First-principles data

Task: estimate the DFT-r2SCAN result for the (110) surface of SnSiO4 (C2221) (10.2 Å film).
Answer: ⟨dNN⟩ 1.687 Å, separation of the film's two opposite outermost atomic planes 7.829 Å and shortest nearest-neighbor distance 1.592 Å

Q: What does DFT-PBE give for the NbMn (10-10) surface (R-3m) (3.5 Å film) (remark: doubtful)?
A: The ⟨dNN⟩ is 2.235 Å, the separation of the film's two opposite outermost atomic planes is 2.123 Å and the shortest nearest-neighbor distance is 2.015 Å.

Q: What does r2SCAN+D3(BJ) give for a free-standing 2D crystal of ordered WSe1.5S0.5 (Cm) (2 layers)?
A: The ⟨dNN⟩ is 2.467 Å, the geometric thickness (center to center of the outermost atoms) is 9.898 Å and the mean layer spacing is 6.515 Å.

Task: estimate the DFT-PBEsol result for the (110) surface of anatase-type ZrO2 (I41/amd) (8.5 Å film).
Answer: ⟨dNN⟩ 1.984 Å, separation of the film's two opposite outermost atomic planes 7.353 Å and shortest nearest-neighbor distance 1.933 Å

Task: estimate the DFT-PBE result for the Ni3Sn2Sb2 (001) surface (C2/m) (15.6 Å film).
Answer: ⟨dNN⟩ 2.594 Å, separation of the film's two opposite outermost atomic planes 13.69 Å and shortest nearest-neighbor distance 2.475 Å

Task: estimate the DFT-PBEsol result for the (110) surface of FeB (I41/amd) (6.2 Å film).
Answer: ⟨dNN⟩ 1.900 Å, separation of the film's two opposite outermost atomic planes 5.012 Å and shortest nearest-neighbor distance 1.747 Å

Q: What does DFT-PBE give for the orthorhombic strontium zirconate (001) surface (Pnma) (11.7 Å film)?
A: The ⟨dNN⟩ is 2.132 Å, the separation of the film's two opposite outermost atomic planes is 10.59 Å and the shortest nearest-neighbor distance is 1.935 Å.

Task: estimate the DFT-PBE result for the (11-20) surface of wurtzite MgTe (P63mc) (4.6 Å film).
Answer: ⟨dNN⟩ 2.747 Å, separation of the film's two opposite outermost atomic planes 2.725 Å and shortest nearest-neighbor distance 2.747 Å